Calculated properties

Compound	System	Method	Remark	Result
Al-substituted rutile TiO₂ (16-f.u. supercell, 2 Al_Ti, 1 oxygen vacancy)	single stress-free SQS cell, Cm, axes as in undistorted rutile, a ≤ b	DFT (PBEsol)	the same calculation in PBEsol on the r2SCAN+rVV10 structure missed its lab check	ion-clamped dielectric constant in the a direction 6.28; b-axis optical permittivity 6.28; ε^∞_cc 7.46
Co at a (112̄1)[11̄00] STGB in hcp Ru	solute coverage 1.19 atoms/nm²	DFT (r2SCAN)	this method missed its lab check	E_seg at the most stable site (reference: most stable site in bulk Ru, negative = bound) -0.39 eV
beryllium–tantalum neutral-atom pair in isolation	lowest-energy electronic solution found, vs. two non-interacting atoms	scalar-relativistic r²SCAN	not checked against measurements; lacks spin-orbit coupling, which matters here	interaction potential at an internuclear distance of 2.2 Å -1.452 eV
amorphous InGaZnO_x (In/Ga/Zn molar ratio 1/1/4)	In atom (neighbours O at 2.02, 2.05 and 2.07 Å; nearest metal Zn at 3.10 Å; 1.91 Å from the defect) with the most spin in its sphere at an O vacancy (charge +1; the missing O was bonded to 1 In and 2 Zn; nearest metals Zn at 1.8 Å, In at 1.9 Å, Zn at 1.9 Å, Zn at 2.9 Å and In at 3.0 Å)	DFT (r2SCAN)	not checked against measurements; a learned potential made the glass; this method's Ga and In couplings were 30 to 70% too small in two measured radicals; the isotropic part lacks core polarization; this form is never the stable one in HSE06	¹¹⁵In Fermi contact hyperfine coupling 1159 MHz; ¹¹⁵In A-tensor principal value (smallest by absolute value) 1092 MHz; ¹¹⁵In A-tensor principal value (middle by absolute value) 1094 MHz; A_max(¹¹⁵In) (hyperfine principal value of largest magnitude) 1291 MHz
amorphous InGaZnO_x (In/Ga/Zn molar ratio 2/3/1)	Zn atom (bonded to 4 O at 1.85 to 2.10 Å), defect-free quenched configuration #1	HSE06 on r²SCAN geometries	such values missed their lab check; a learned potential made the glass	zinc-67 quadrupolar coupling C_Q -27.7 MHz
the reaction cyclo[CH2CH2CH2CH2CH]* → cyclo[CH2CH2CH2CHCH]* + H* on Si-terminated NbSi2(10-12)	-	harmonic transition-state theory on RPBE//rev-vdW-DF2	-	log10 of the forward rate constant in s⁻¹ at 200 °C 1.2; log10 of the forward rate constant in s⁻¹ at 300 °C 3.3; log10 of the forward rate constant in s⁻¹ at 400 °C 4.7; log10 of the reverse rate constant in s⁻¹ at 300 °C, per site at unit coverages 6.0
rutile-phase TiO₂	(110) film at -1% biaxial strain, space group Imma, the ideal rutile cell's axes a ≤ b, single domain at 0 K and fixed strain	r²SCAN+rVV10 with PBEsol's Born charges and ε∞	this method missed its lab check; undoped rutile TiO2 comes out much too soft	minimum principal static relative permittivity 97.7; intermediate principal component of the diagonalized static dielectric tensor 213; ε_static (largest eigenvalue) 213
(111)-oriented CaF₂ surface	ligand transfer F* + Al(CH3)3 → CH3* + AlF(CH3)2, which hands CH3 to a top Ca atom (originally bonded to 7 F), simulation cell with a 1.52 nm² cross-section parallel to the surface	r²SCAN+rVV10	-	change in zero-point energy on adsorption, before reaction 0.07 eV
bare (100)-oriented germanium surface with asymmetric dimers in a primitive (2×2) pattern	Si atom (in Cl2HSi; bonded to H and 2 Cl, and to Ge of the surface) of reacted SiHCl3 (split into Cl2HSi (on Ge) and Cl (on Ge)), coverage = 0.78/nm2	PBEsol ΔSCF on r²SCAN+rVV10 geometries	not checked against measurements; other products may be lower	Si 2p3/2 XPS chemical shift with respect to Si bound to H and 3 Cl in gas-phase SiHCl₃ -3.04 eV
1T-HfS₂ bilayer in the AA (AbC AbC) configuration	stacking written from the bottom layer up, anion sites capitalized	HSE06 on r²SCAN+rVV10 geometries	not checked against measurements	VBM at Γ relative to the vacuum level above -6.995 eV; layer-projected weight of the valence band maximum (VBM) on layer 1 from the bottom 50 %; layer-projected weight of the valence band maximum (VBM) on layer 2 from the bottom 50 %; EC(M) − E_vac,top -4.964 eV; fraction of the CBM state localized on layer 1 from the bottom 50 %; fraction of the CBM state localized on layer 2 from the bottom 50 %
H₂O adsorbate on Al₃Ta(110), Al-terminated	-	optB88-vdW//rev-vdW-DF2	the same calculation in rev-vdW-DF2 missed its lab check on binding energies	harmonic free energy of adsorption at 10 Pa and 200 °C 0.53 eV; harmonic free energy of adsorption at 10 Pa and 300 °C 0.74 eV; harmonic free energy of adsorption at 10 Pa and 400 °C 0.95 eV
aqueous SiCl₂(OH)-Cl + H2O reaction (Si-Cl cleavage)	associative reaction in pure water with 3 more waters included explicitly	PBE0-D3(BJ)/SMD//B3LYP-D4	this method missed its lab check; in ωB97M-V/SMD it lies below a neighboring minimum, so is no barrier from that side	Gibbs free energy of the second transition state (H transfer) relative to the separated reactants at 25 °C 13.2 kJ mol⁻¹
SiF(ads) on W(110)	1.14 nm² of surface per periodic cell	optB88-vdW//rev-vdW-DF2	-	average formation energy per adsorbate at a coverage of 0.9 nm⁻², relative to gas-phase HF, SiH₄ and H₂ -2.72 eV; average formation energy per adsorbate at a coverage of 2.6 nm⁻², relative to gas-phase HF, SiH₄ and H₂ -2.77 eV; average formation energy per adsorbate at a coverage of 5.3 nm⁻², relative to gas-phase HF, SiH₄ and H₂ -2.71 eV; average formation energy per adsorbate at a coverage of 7.9 nm⁻², relative to gas-phase HF, SiH₄ and H₂ -2.62 eV; average formation energy per adsorbate at a coverage of 8.8 nm⁻², relative to gas-phase HF, SiH₄ and H₂ -2.56 eV; average formation energy per adsorbate at a coverage of 10.5 nm⁻², relative to gas-phase HF, SiH₄ and H₂ -2.46 eV
oxygen atom transfer between MoCl₄ and N₂O to give MoOCl₄ and N₂ in the gas phase	-	PBE0-D3(BJ)//ωB97X-D3(BJ)	the same calculation in ωB97M-V missed its lab check on activation energies; spin-contaminated	enthalpy barrier at 298 K with respect to the free reactants on the singlet potential energy surface 136.5 kJ mol⁻¹
the gas-phase reaction GeMe3(CH2Ph) → GeMe3 + CH2Ph	-	a collision-limit estimate on CCSD(T)//PBE0-D3(BJ)	not checked against measurements	log10 k∞ (s⁻¹), upper bound, 200 °C -13.0; log10 k∞ (s⁻¹), upper bound, 300 °C -7.3; log10 k∞ (s⁻¹), upper bound, 400 °C -3.3
gaseous CH3SSCH2	-	ωB97M-V//ωB97X-D3(BJ)	not checked against measurements	adiabatic ionization energy (AIE) including structural rearrangement of the cation 6.76 eV
amorphous indium gallium zinc oxide (In:Ga:Zn = 10:1:1 in atomic ratio) with interstitial oxygen	charge 0, as a peroxide ion, with O bonded to Zn at 2.00 Å, In at 2.14 Å, and O bonded to In at 2.17 Å, In at 2.41 Å	DFT (r2SCAN)	a learned potential made the glass	O–O bond length 1.494 Å; highest harmonic frequency from a partial Hessian of the defect atoms only 858 cm⁻¹; Bader charge averaged over those O atoms -0.70 e
cleavage of the Si–N bond of the silicon nitride cluster model Si(NH₂)(OH)₂-NHSiH₃ by HF in aqueous solution	3 additional explicit water molecules, 1 M etchant, associative mechanism	r²SCAN-D4/SMD//B3LYP-D4	this method missed its lab check	free energy of the pre-reaction complex with respect to the isolated reactants at 25 °C -12.1 kJ mol⁻¹; ΔG‡(TS1) vs. separated reactants (Si–F formation, 25 °C) 11.5 kJ mol⁻¹; ΔG of the first intermediate (adduct) vs. separated reactants at 25 °C -47.9 kJ mol⁻¹; Gibbs free energy change from the separated reactants to the second intermediate, an adduct, at 25 °C -2.7 kJ mol⁻¹; G_rel of the 3rd intermediate (adduct, T = 25 °C, zero at isolated reactants) -17.3 kJ mol⁻¹; Gibbs free energy change at 25 °C on going from the separated reactants to transition state 4 (breaking of the Si-N bond) -9.8 kJ mol⁻¹
P21/c Hf₀.₅Zr₀.₅O₂ with 9.38% of the cations replaced by Be, charge-balanced by O vacancies at 4.69% site concentration	no applied stress, one SQS realization with cell contents Zr₁₅Hf₁₄Be₃O₆₁	DFT (r2SCAN)	-	average low-frequency dielectric constant at constant strain 17.4; minimum principal static dielectric constant (clamped, constant strain) 15.4; intermediate principal clamped static permittivity ε^S 17.9; maximum principal value of the clamped static dielectric tensor (constant strain) 18.9
gaseous GeF2Br	name: bromodifluorogermyl radical	CCSD(T)//ωB97X-D3(BJ)	not checked against measurements	vertical ionization energy 10.30 eV; AIE 9.11 eV; vertical electron affinity EA_v 3.03 eV; adiabatic electron affinity (AEA) 3.82 eV; VDE of the anion 4.46 eV
CH₃CCH(ads) → CH₃CC(ads) + H(ads) on Si-terminated tetragonal MoSi₂(112)	-	harmonic transition-state theory on optB88-vdW//rev-vdW-DF2	the same calculation in rev-vdW-DF2 missed its lab check on barriers; the surface itself rearranges	log10 of the reverse rate constant in s⁻¹ at 300 °C, per site at unit coverages 2.4
gaseous CF3C(O)CHC(CF2)OH	-	ωB97M-V//ωB97X-D3(BJ)	not checked against measurements	AIE 8.53 eV
polar orthorhombic (Pca21) Hf0.25Zr0.75O2 with Y on 12.5% of the cation sites and compensating vacancies on 3.12% of the O sites	stress-free, one quasi-random Zr21Hf7Y4O62 cell	r²SCAN+rVV10	not checked against measurements; a more distorted form of the stress-free polar phase is lower	cell length a 5.254 Å; cell parameter b 5.106 Å; lattice parameter c 5.127 Å
surface reaction cyclo[C(CCH)CCHCHCH](ads) → cyclo[C(CC)CCHCHCH](ads) + H(ads) on IrAl(110) with mixed Al/Ir termination	-	optB88-vdW//rev-vdW-DF2	the same calculation in rev-vdW-DF2 missed its lab check	activation energy from the adsorbed reactant 1.43 eV